First-principles data

According to r2SCAN+rVV10, polar orthorhombic (Pca21) ZrO2 with Co on 9.38% of the cation sites and compensating vacancies on 4.69% of the O sites (stress-free, one quasi-random Zr29Co3O61 cell, single domain, axis 1 the long one and 3 along the polarization as counted from fluorite) has a frozen-ion piezoelectric constant e33 of 0.45 C m⁻², an internal-relaxation part of the piezoelectric stress coefficient e33 of -1.21 C m⁻² and a clamped-ion C33 of 402 GPa.

According to r2SCAN+rVV10, polar orthorhombic (Pca21) HfO2 with Ba on 3.12% of the cation sites and compensating vacancies on 1.56% of the O sites ((001) film at -1% biaxial strain, one quasi-random Hf31BaO63 cell, single domain, axis 1 the long one and 3 along the polarization as counted from fluorite) has a frozen-ion piezoelectric constant e33 of 0.60 C m⁻², an internal-relaxation part of the piezoelectric stress coefficient e33 of -1.75 C m⁻² and a clamped-ion C33 of 446 GPa.

According to r2SCAN+rVV10, polar orthorhombic HfO₂ (space group 29) with cation-site Dy at 18.8% and compensating O vacancies on 4.69% of the O sublattice (σ = 0, Hf₂₆Dy₆O₆₁ SQS (one configuration), monodomain, direction 1 = longest axis, direction 3 = +P defined from the fluorite structure) (remark: the polar phase is strongly distorted) has a frozen-ion piezoelectric constant e33 of 0.36 C m⁻², an internal-relaxation part of the piezoelectric stress coefficient e33 of -0.67 C m⁻² and a clamped-ion C33 of 438 GPa.

At the r2SCAN+rVV10 level, Al,Si-codoped polar orthorhombic (Pca2_1) ZrO₂ with Al on 6.25% and Si on 3.12% of the cation sites and compensating vacancies on 1.56% of the O sites (σ = 0, Zr₂₉Al₂SiO₆₃ SQS (one configuration), monodomain, direction 1 = longest axis, direction 3 = +P defined from the fluorite structure) (remark: the polar phase is strongly distorted) shows a frozen-ion piezoelectric constant e33 of 0.47 C m⁻², an internal-relaxation part of the piezoelectric stress coefficient e33 of -1.88 C m⁻² and a clamped-ion C33 of 447 GPa.

At the r2SCAN+rVV10 level, wurtzite Al0.75Sc0.25N with Mg on 18.8% of the cation sites and compensating vacancies on 6.25% of the N sites (stress-free, one quasi-random Al27Sc12Mg9N45 cell, single domain) shows a frozen-ion piezoelectric constant e33 of -0.10 C m⁻², an internal-relaxation part of the piezoelectric stress coefficient e33 of 3.84 C m⁻² and a clamped-ion C33 of 305 GPa.

According to r2SCAN+rVV10, B-doped wurtzite Al₀.₆₇Sc₀.₃₃N with B on 8.33% of cation sites ((0001) film, εxx = εyy = +2%, single SQS cell (Al₂₈Sc₁₆B₄N₄₈), single ferroelectric domain) has a frozen-ion piezoelectric constant e33 of -0.30 C m⁻², an internal-relaxation part of the piezoelectric stress coefficient e33 of 3.30 C m⁻² and a clamped-ion C33 of 353 GPa.

At the r2SCAN+rVV10 level, polar orthorhombic Hf₀.₅Zr₀.₅O₂ (space group 29) with cation-site Gd at 12.5% and compensating O vacancies on 3.12% of the O sublattice ((001) film, -2% biaxial strain, Hf₁₄Zr₁₄Gd₄O₆₂ SQS cell, single domain, axis 1 = long axis, axis 3 ∥ P (fluorite reference)) shows a frozen-ion piezoelectric constant e33 of 0.54 C m⁻², an internal-relaxation part of the piezoelectric stress coefficient e33 of -0.99 C m⁻² and a clamped-ion C33 of 443 GPa.

At the r2SCAN+rVV10 level, polar orthorhombic ZrO₂ (space group 29) with cation-site Ca at 3.12% and compensating O vacancies on 1.56% of the O sublattice ((111) film, +3% biaxial strain, Zr₃₁CaO₆₃ SQS cell, single domain, axis 1 = long axis, axis 3 ∥ P (fluorite reference)) shows a frozen-ion piezoelectric constant e33 of 0.56 C m⁻², an internal-relaxation part of the piezoelectric stress coefficient e33 of -1.87 C m⁻² and a clamped-ion C33 of 404 GPa.

According to r2SCAN+rVV10, polar orthorhombic ZrO₂ (space group 29) with cation-site Co at 3.12% and compensating O vacancies on 1.56% of the O sublattice (σ = 0, Zr₃₁CoO₆₃ SQS (one configuration), monodomain, direction 1 = longest axis, direction 3 = +P defined from the fluorite structure) has a frozen-ion piezoelectric constant e33 of 0.63 C m⁻², an internal-relaxation part of the piezoelectric stress coefficient e33 of -2.15 C m⁻² and a clamped-ion C33 of 417 GPa.

According to r2SCAN+rVV10, wurtzite GaN with B on 8.33% of the cation sites ((0001) film at -3% biaxial strain, one quasi-random Ga44B4N48 cell, single domain) (remark: functionals disagree widely) has a frozen-ion piezoelectric constant e33 of -0.98 C m⁻² and an internal-relaxation part of the piezoelectric stress coefficient e33 of 1.04 C m⁻².

According to r2SCAN+rVV10, wurtzite AlN with Sc on 33.3% of the cation sites, with the dopants filling adjacent basal planes in turn (stress-free, Al32Sc16N48 cell, single domain) has a frozen-ion piezoelectric constant e33 of -0.57 C m⁻², an internal-relaxation part of the piezoelectric stress coefficient e33 of 2.18 C m⁻² and a clamped-ion C33 of 372 GPa.

At the r2SCAN+rVV10 level, Gd-doped wurtzite AlN with Gd on 41.7% of cation sites (zero stress, single Al₂₈Gd₂₀N₄₈ SQS, monodomain state) shows a frozen-ion piezoelectric constant e33 of -0.60 C m⁻², an internal-relaxation part of the piezoelectric stress coefficient e33 of 2.50 C m⁻² and a clamped-ion C33 of 331 GPa.